detailed balance with unit sticking on rev-vdW-DF2 run on Al(C2H5)2(acac) adsorbed on Al/Ru-terminated RuAl(110), acac: acetylacetonate (remark: this method missed its lab check on binding energies) finished: log10 of the desorption rate constant in s⁻¹ at 200 °C = -5.9, log10 of the desorption rate constant in s⁻¹ at 300 °C = -1.2, log10 of the desorption rate constant in s⁻¹ at 400 °C = 2.0
detailed balance with unit sticking on rev-vdW-DF2 run on AlI adsorbed on Al-terminated D023-ZrAl3(110) (remark: this method missed its lab check on binding energies) finished: log10 of the desorption rate constant in s⁻¹ at 200 °C = -4.8, log10 of the desorption rate constant in s⁻¹ at 300 °C = -1.2, log10 of the desorption rate constant in s⁻¹ at 400 °C = 1.3
detailed balance with unit sticking on rev-vdW-DF2 run on adsorbed I atom on Pt(111) (remark: this method missed its lab check on binding energies) finished: log10 of the desorption rate constant in s⁻¹ at 200 °C = -17.1, log10 of the desorption rate constant in s⁻¹ at 300 °C = -11.6, log10 of the desorption rate constant in s⁻¹ at 400 °C = -7.8
detailed balance with unit sticking on RPBE//rev-vdW-DF2 run on adsorbed Al(C2H5)2(acac) on NiAl(100) with Al termination, acac: acetylacetonate (remark: the same calculation in rev-vdW-DF2 missed its lab check on binding energies) finished: log10 of the desorption rate constant in s⁻¹ at 200 °C = 8.7, log10 of the desorption rate constant in s⁻¹ at 300 °C = 10.7, log10 of the desorption rate constant in s⁻¹ at 400 °C = 12.1
detailed balance with unit sticking on optB88-vdW//rev-vdW-DF2 run on Al(iPr-amd)(CH3)2 adsorbed on Al/Cu-terminated η2-CuAl(001) (axes b < c < a), iPr-amd: N,N'-diisopropylacetamidinate (remark: the same calculation in rev-vdW-DF2 missed its lab check on binding energies) finished: log10 of the desorption rate constant in s⁻¹ at 200 °C = 6.4, log10 of the desorption rate constant in s⁻¹ at 300 °C = 9.1, log10 of the desorption rate constant in s⁻¹ at 400 °C = 11.0
detailed balance with unit sticking on optB88-vdW//rev-vdW-DF2 run on Hf(CH3)2Cp2 adsorbed on Si-terminated HfSi(210) (axes b < c < a) (remark: the same calculation in rev-vdW-DF2 missed its lab check on binding energies) finished: log10 of the desorption rate constant in s⁻¹ at 200 °C = 4.2, log10 of the desorption rate constant in s⁻¹ at 300 °C = 6.5, log10 of the desorption rate constant in s⁻¹ at 400 °C = 8.2
detailed balance with unit sticking on optB88-vdW//rev-vdW-DF2 run on adsorbed SiFI3 on Co/Si-terminated CoSi2(110) (remark: the same calculation in rev-vdW-DF2 missed its lab check on binding energies) finished: log10 of the desorption rate constant in s⁻¹ at 200 °C = 6.2, log10 of the desorption rate constant in s⁻¹ at 300 °C = 8.1, log10 of the desorption rate constant in s⁻¹ at 400 °C = 9.4
detailed balance with unit sticking on optB88-vdW//rev-vdW-DF2 run on Ir(EtCp)(chd) adsorbed on Ir(100), chd: 1,3-cyclohexadiene (remark: the same calculation in rev-vdW-DF2 missed its lab check on binding energies; an adsorbed state has a lower form, perhaps behind a barrier) finished: log10 of the desorption rate constant in s⁻¹ at 200 °C = 0.1, log10 of the desorption rate constant in s⁻¹ at 300 °C = 3.1, log10 of the desorption rate constant in s⁻¹ at 400 °C = 5.2
detailed balance with unit sticking on r2SCAN+rVV10//rev-vdW-DF2 run on CH3F adsorbed on Al/Cu-terminated θ-CuAl2(101) (remark: the same calculation in rev-vdW-DF2 missed its lab check on binding energies) finished: log10 of the desorption rate constant in s⁻¹ at 200 °C = 12.0, log10 of the desorption rate constant in s⁻¹ at 300 °C = 12.2, log10 of the desorption rate constant in s⁻¹ at 400 °C = 12.4
detailed balance with unit sticking on rev-vdW-DF2 run on Ni(CH2CHCH2)Cp adsorbed on Ni/Si-terminated NiSi(010) (axes b < a < c) (remark: this method missed its lab check on binding energies) finished: log10 of the desorption rate constant in s⁻¹ at 200 °C = -9.0, log10 of the desorption rate constant in s⁻¹ at 300 °C = -4.1, log10 of the desorption rate constant in s⁻¹ at 400 °C = -0.7
detailed balance with unit sticking on RPBE//rev-vdW-DF2 run on Al(CH3)2Cl adsorbed on Al-terminated Ni2Al3(10-11) (remark: the same calculation in rev-vdW-DF2 missed its lab check on binding energies) finished: log10 of the desorption rate constant in s⁻¹ at 200 °C = 8.6, log10 of the desorption rate constant in s⁻¹ at 300 °C = 10.2, log10 of the desorption rate constant in s⁻¹ at 400 °C = 11.3
detailed balance with unit sticking on optB88-vdW//rev-vdW-DF2 run on SiClI3 adsorbed on Mo/Si-terminated tetragonal MoSi2(110) (remark: the same calculation in rev-vdW-DF2 missed its lab check on binding energies) finished: log10 of the desorption rate constant in s⁻¹ at 200 °C = -15.5, log10 of the desorption rate constant in s⁻¹ at 300 °C = -9.8, log10 of the desorption rate constant in s⁻¹ at 400 °C = -5.9
detailed balance with unit sticking on optB88-vdW//rev-vdW-DF2 run on HCHO/Rh(100) adsorption system (remark: the same calculation in rev-vdW-DF2 missed its lab check on binding energies) finished: log10 of the desorption rate constant in s⁻¹ at 200 °C = 2.3, log10 of the desorption rate constant in s⁻¹ at 300 °C = 4.9, log10 of the desorption rate constant in s⁻¹ at 400 °C = 6.7
detailed balance with unit sticking on optB88-vdW//rev-vdW-DF2 run on SiI3N(CH3)2 adsorbed on Si/Ti-terminated C54-TiSi2(131) (axes a < b < c) (remark: the same calculation in rev-vdW-DF2 missed its lab check on binding energies; an adsorbed state has a lower form, perhaps behind a barrier; some starts fell apart, so it may be short-lived) finished: log10 of the desorption rate constant in s⁻¹ at 200 °C = -2.2, log10 of the desorption rate constant in s⁻¹ at 300 °C = 1.3, log10 of the desorption rate constant in s⁻¹ at 400 °C = 3.7